## cubic RuTi (Pm-3m), Ge diffusing by the vacancy mechanism, occupying the Ti lattice site, associated with a missing Ti atom
r2SCAN meta-GGA results
remark: not checked against measurements
solute-vacancy binding energy (positive if they attract): 0.04 eV

## hexagonal TaB2 (P6/mmm), Bi diffusing by the vacancy mechanism, occupying the Ta lattice site, associated with a missing Ta atom
r2SCAN meta-GGA results
remark: not checked against measurements; the ideal crystal is unstable in this method
solute-vacancy binding energy (positive if they attract): 0.41 eV

## hexagonal NbN (P-6m2), Rh diffusing by the vacancy mechanism, occupying the N lattice site, associated with a missing N atom
optB86b-vdW on r2SCAN geometries results
remark: not checked against measurements
solute-vacancy binding energy (positive if they attract): 0.83 eV

## cubic RuSi (Pm-3m), Pt diffusing by the vacancy mechanism, occupying the Si lattice site, associated with a missing Si atom
RPBE on r2SCAN geometries results
remark: not checked against measurements
solute-vacancy binding energy (positive if they attract): 0.01 eV

## hexagonal Ti3SiC2 (P6_3/mmc), Mo diffusing by the vacancy mechanism, occupying the Si lattice site, associated with a missing Si atom
RPBE on r2SCAN geometries results
remark: not checked against measurements
solute-vacancy binding energy (positive if they attract): -0.02 eV

## Nb2N (P-31m), Y migration by the vacancy mechanism, on Nb's site, paired with a vacancy of Nb
optB86b-vdW on r2SCAN geometries results
remark: not checked against measurements
solute-vacancy binding energy (positive if they attract): 0.14 eV

## NbSi2 (P6222), Ir migration by the vacancy mechanism, on Si's site, paired with a vacancy of Si
PBEsol on r2SCAN geometries results
remark: not checked against measurements
solute-vacancy binding energy (positive if they attract): 0.63 eV

## tetragonal WSi2 (I4/mmm), K diffusing by the vacancy mechanism, occupying the Si lattice site, associated with a missing Si atom
r2SCAN meta-GGA results
remark: not checked against measurements; may not be converged with the cell's size
solute-vacancy binding energy (positive if they attract): 1.15 eV

## orthorhombic Mo2C (Pbcn), In diffusing by the vacancy mechanism, substituting for Mo, with an Mo vacancy partner, cell setting a < c < b
RPBE on r2SCAN geometries results
remark: not checked against measurements
solute-vacancy binding energy (positive if they attract): 0.67 eV

## tetragonal MoSi2 (I4/mmm), Ca diffusing by the vacancy mechanism, occupying the Si lattice site, associated with a missing Si atom
r2SCAN meta-GGA results
remark: not checked against measurements; may not be converged with the cell's size
solute-vacancy binding energy (positive if they attract): 1.08 eV

## tetragonal Ti2N (P4_2/mnm), Zn diffusing by the vacancy mechanism, occupying the Ti lattice site, associated with a missing Ti atom
r2SCAN meta-GGA results
remark: not checked against measurements
solute-vacancy binding energy (positive if they attract): 0.30 eV

## NiSi2 (Fm-3m), Sn migration by the vacancy mechanism, on Si's site, paired with a vacancy of Si
RPBE on r2SCAN geometries results
remark: not checked against measurements
solute-vacancy binding energy (positive if they attract): 0.44 eV

## hexagonal MoP (P-6m2), Bi diffusing by the vacancy mechanism, occupying the P lattice site, associated with a missing P atom
r2SCAN meta-GGA results
remark: not checked against measurements
solute-vacancy binding energy (positive if they attract): 0.18 eV

## cubic ScAl (Pm-3m), Bi diffusing by the vacancy mechanism, from substitutional Bi on the Sc sublattice plus an Sc vacancy, the most stable pair having Bi on an Al site
PBEsol on r2SCAN geometries results
remark: not checked against measurements; may not be converged with the cell's size; the host rearranges differently round the pair and the lone vacancy
solute-vacancy binding energy (positive if they attract): 0.63 eV

## cubic NiAl (Pm-3m), Cd diffusing by the vacancy mechanism, occupying the Ni lattice site, associated with a missing Ni atom
RPBE on r2SCAN geometries results
remark: not checked against measurements
solute-vacancy binding energy (positive if they attract): 0.12 eV

## cubic ZrC (Fm-3m), Zn diffusing by the vacancy mechanism, occupying the C lattice site, associated with a missing C atom
PBEsol on r2SCAN geometries results
remark: not checked against measurements
solute-vacancy binding energy (positive if they attract): 0.09 eV

## MoC (P-6m2), Ag migration by the vacancy mechanism, on Mo's site, paired with a vacancy of Mo
optB86b-vdW on r2SCAN geometries results
remark: not checked against measurements
solute-vacancy binding energy (positive if they attract): 0.93 eV

## cubic OsAl (Pm-3m), Ag diffusing by the vacancy mechanism, occupying the Al lattice site, associated with a missing Al atom
PBEsol on r2SCAN geometries results
remark: not checked against measurements; in the lowest pair an atom of Os has filled the Al vacancy and left its own site empty
solute-vacancy binding energy (positive if they attract): 0.60 eV

## orthorhombic RhSi (Pnma), In diffusing by the vacancy mechanism, substitutional on the Si site, paired with a Si vacancy, b < a < c setting
optB86b-vdW on r2SCAN geometries results
remark: not checked against measurements
solute-vacancy binding energy (positive if they attract): 0.35 eV

## hexagonal ZrB2 (P6/mmm), K diffusing by the vacancy mechanism, occupying the Zr lattice site, associated with a missing Zr atom
PBEsol on r2SCAN geometries results
remark: not checked against measurements; may not be converged with the cell's size
solute-vacancy binding energy (positive if they attract): -0.33 eV

## hexagonal TaN (P-62m), Be diffusing by the vacancy mechanism, occupying the Ta lattice site, associated with a missing Ta atom
optB86b-vdW on r2SCAN geometries results
remark: not checked against measurements; may not be converged with the cell's size
solute-vacancy binding energy (positive if they attract): 0.36 eV

## orthorhombic TiSi2 (Cmcm), Mo diffusing by the vacancy mechanism, substituting for Ti, with an Ti vacancy partner, cell setting a < c < b
PBEsol on r2SCAN geometries results
remark: not checked against measurements
solute-vacancy binding energy (positive if they attract): 0.26 eV

## cubic Ni3Si (Pm-3m), Au diffusing by the vacancy mechanism, occupying the Ni lattice site, associated with a missing Ni atom
r2SCAN meta-GGA results
remark: not checked against measurements
solute-vacancy binding energy (positive if they attract): 0.41 eV

## orthorhombic NiSi (Pnma), Rh diffusing by the vacancy mechanism, substitutional on the Ni site, paired with a Ni vacancy, b < a < c setting
RPBE on r2SCAN geometries results
remark: not checked against measurements
solute-vacancy binding energy (positive if they attract): 0.03 eV